Q: What does v2-sregTM give for tetragonal Pt3Ni2Au intermetallic in P4/mmm?
A: The average DOS within approximately ±0.2 eV of the Fermi level is 0.925 states/eV per atom, the spin polarisation in the vicinity of the Fermi level is -51.67 % and the maximum site-projected spin moment is 0.855 Bohr magnetons.

Task: estimate the DFT-HSE06 result for the orthorhombic ordered Ge0.25Si0.75(100) surface in Pmmn (5.8 Å film, hydrogen-capped).
Answer: IP 5.17 eV

Q: What does DFT-HSE06 give for the orthorhombic Sc3CP(110) surface in Cmcm (13.3 Å film)?
A: The calculated bandgap is 0.00 eV.

Q: What does r²SCAN+D3(BJ)-ATM give for the point defect Ga_Cd in tetragonal SnCdNaKS4 in I-4 (1 in 4)?
A: The substitutional energy is 1.32 eV.